{"formula": "non-crystalline In–Ga–Zn oxide with [In]:[Ga]:[Zn] = 5:1:3", "case": "Zn atom (bonded to 5 O; 3.35 Å from the defect) at interstitial H (charge -1; as H on metal; nearest metals In at 1.8 Å, In at 2.1 Å, Zn at 2.3 Å, In at 3.2 Å and In at 3.3 Å)", "xc": "HSE06 on r2SCAN geometries", "remark": "such values missed their lab check; a learned potential made the glass; usually not the lowest form at this charge; includes a lasting rearrangement of the glass", "quadrupole coupling C_Q of ⁶⁷Zn [MHz]": 10.2}
{"formula": "non-crystalline In–Ga–Zn oxide with [In]:[Ga]:[Zn] = 5:1:6", "case": "Zn atom (bonded to 5 O at 1.95 to 2.47 Å), defect-free, quenched sample 1", "xc": "r2SCAN with semicore states", "remark": "such values missed their lab check; a learned potential made the glass; the sign means little, as η is near 1", "quadrupole coupling C_Q of ⁶⁷Zn [MHz]": -17.1}
{"formula": "InGaZnO4 in the amorphous phase", "case": "Zn atom (bonded to 4 O; 2.46 Å from the defect) at an O vacancy holding two H (charge +2; as one H on metal and a hydroxyl; the missing O was bonded to 2 In, 1 Ga and 1 Zn; nearest metals Ga at 2.0 Å, In at 2.2 Å, Zn at 2.5 Å, In at 2.5 Å and Zn at 3.2 Å)", "xc": "r2SCAN", "remark": "such values missed their lab check; a learned potential made the glass", "quadrupole coupling C_Q of ⁶⁷Zn [MHz]": -21.9, "field-gradient asymmetry η": 0.77}
{"formula": "non-crystalline In–Ga–Zn oxide with [In]:[Ga]:[Zn] = 2:1:2", "case": "Zn atom (bonded to 5 O at 2.05 to 2.20 Å), defect-free, quenched sample 2", "xc": "r2SCAN", "remark": "such values missed their lab check; a learned potential made the glass", "quadrupole coupling C_Q of ⁶⁷Zn [MHz]": -17.9, "field-gradient asymmetry η": 0.24}
{"formula": "non-crystalline In–Ga–Zn oxide with [In]:[Ga]:[Zn] = 4:1:1", "case": "Zn atom (bonded to 6 O at 2.05 to 2.40 Å), defect-free, quenched sample 2", "xc": "r2SCAN", "remark": "such values missed their lab check; a learned potential made the glass", "quadrupole coupling C_Q of ⁶⁷Zn [MHz]": 13.9, "field-gradient asymmetry η": 0.34}
{"formula": "a-Ga-Zn-O (cation ratio Ga:Zn = 1:2)", "case": "Zn atom (bonded to 4 O; 3.67 Å from the defect) at interstitial H (charge -1; as a hydroxyl; nearest metals Zn at 2.3 Å, Zn at 2.4 Å, Ga at 2.6 Å, Ga at 2.6 Å and Ga at 2.9 Å)", "xc": "LAK on r2SCAN geometries", "remark": "such values missed their lab check; a learned potential made the glass; metals trap two of the electrons, and in HSE06 such forms are almost never as stable as charge +1; the sign means little, as η is near 1", "quadrupole coupling C_Q of ⁶⁷Zn [MHz]": 8.4}
{"formula": "amorphous In-Ga-Zn oxide (In:Ga:Zn = 4:2:3)", "case": "Zn atom (bonded to 5 O; to 4 O without the defect; 3.08 Å from the defect) at interstitial H (charge -1; as a hydroxyl; nearest metals In at 2.6 Å, In at 2.7 Å, In at 2.8 Å, In at 2.8 Å and Zn at 3.1 Å)", "xc": "r2SCAN", "remark": "such values missed their lab check; a learned potential made the glass; it may ionize in a larger cell; metals trap two of the electrons, and in HSE06 such forms are almost never as stable as charge +1; includes a lasting rearrangement of the glass; the sign means little, as η is near 1", "quadrupole coupling C_Q of ⁶⁷Zn [MHz]": -14.2, "field-gradient asymmetry η": 0.96}
{"formula": "a-In-Zn-O (cation ratio In:Zn = 1:2)", "case": "Zn atom (with a share of the trapped electrons; neighbours O at 1.86, 1.87 and 1.95 Å; nearest metal Zn at 3.09 Å; 2.55 Å from the defect) at an O vacancy (charge 0; the missing O was bonded to 1 In and 3 Zn; nearest metals In at 1.3 Å, Zn at 1.7 Å, Zn at 2.4 Å, Zn at 2.6 Å and Zn at 3.5 Å)", "xc": "LAK on r2SCAN geometries", "remark": "such values missed their lab check; a learned potential made the glass", "quadrupole coupling C_Q of ⁶⁷Zn [MHz]": 55.8, "field-gradient asymmetry η": 0.25}
{"formula": "amorphous Ga-Zn oxide (Ga:Zn = 1:1)", "case": "Zn atom (bonded to 4 O; to 5 O without the defect; 2.90 Å from the defect) at an O vacancy holding two H (charge +2; as one H on metal and a hydroxyl; the missing O was bonded to 2 Ga and 2 Zn; nearest metals Ga at 1.8 Å, Zn at 2.6 Å, Zn at 2.9 Å, Ga at 3.0 Å and Zn at 3.1 Å)", "xc": "LAK on r2SCAN geometries", "remark": "such values missed their lab check; a learned potential made the glass; the sign means little, as η is near 1", "quadrupole coupling C_Q of ⁶⁷Zn [MHz]": -15.3}
{"formula": "amorphous In-Ga-Zn oxide (In:Ga:Zn = 1:1:2)", "case": "Zn atom (bonded to 4 O at 1.90 to 2.11 Å), defect-free, quenched sample 1", "xc": "r2SCAN", "remark": "such values missed their lab check; a learned potential made the glass", "quadrupole coupling C_Q of ⁶⁷Zn [MHz]": -23.9, "field-gradient asymmetry η": 0.66}
{"formula": "non-crystalline In–Ga–Zn oxide with [In]:[Ga]:[Zn] = 1:3:2", "case": "Zn atom (bonded to 4 O at 1.90 to 2.10 Å), defect-free, quenched sample 3", "xc": "r2SCAN", "remark": "such values missed their lab check; a learned potential made the glass", "quadrupole coupling C_Q of ⁶⁷Zn [MHz]": 14.5, "field-gradient asymmetry η": 0.82}
{"formula": "amorphous In-Ga-Zn oxide (In:Ga:Zn = 2:2:1)", "case": "Zn atom (bonded to 5 O at 1.96 to 2.23 Å), defect-free, quenched sample 3", "xc": "r2SCAN with semicore states", "remark": "such values missed their lab check; a learned potential made the glass", "quadrupole coupling C_Q of ⁶⁷Zn [MHz]": -14.0}
{"formula": "non-crystalline In–Ga–Zn oxide with [In]:[Ga]:[Zn] = 1:1:4", "case": "Zn atom (bonded to 4 O at 1.94 to 2.07 Å), defect-free, quenched sample 2", "xc": "HSE06 on r2SCAN geometries", "remark": "such values missed their lab check; a learned potential made the glass", "quadrupole coupling C_Q of ⁶⁷Zn [MHz]": -19.1}
{"formula": "non-crystalline In–Ga–Zn oxide with [In]:[Ga]:[Zn] = 1:3:6", "case": "Zn atom (bonded to 4 O at 1.89 to 2.04 Å), defect-free, quenched sample 2", "xc": "r2SCAN", "remark": "such values missed their lab check; a learned potential made the glass", "quadrupole coupling C_Q of ⁶⁷Zn [MHz]": 18.1, "field-gradient asymmetry η": 0.71}
{"formula": "amorphous Ga-Zn oxide (Ga:Zn = 2:1)", "case": "Zn atom (bonded to 6 O at 2.05 to 2.33 Å), defect-free, quenched sample 1", "xc": "LAK on r2SCAN geometries", "remark": "such values missed their lab check; a learned potential made the glass", "quadrupole coupling C_Q of ⁶⁷Zn [MHz]": -19.1}
{"formula": "a-In-Zn-O (cation ratio In:Zn = 1:3)", "case": "Zn atom (bonded to 5 O; 3.95 Å from the defect) at an O vacancy (charge +2; the missing O was bonded to 1 In and 3 Zn; nearest metals Zn at 1.9 Å, In at 2.6 Å, Zn at 2.7 Å, Zn at 2.7 Å and Zn at 3.1 Å)", "xc": "LAK on r2SCAN geometries", "remark": "such values missed their lab check; a learned potential made the glass; the sign means little, as η is near 1", "quadrupole coupling C_Q of ⁶⁷Zn [MHz]": 18.7}